calcite-type lutetium borate by PBE+D3(BJ) → reciprocal of the direction-averaged inverse hole effective mass 1.323 m₀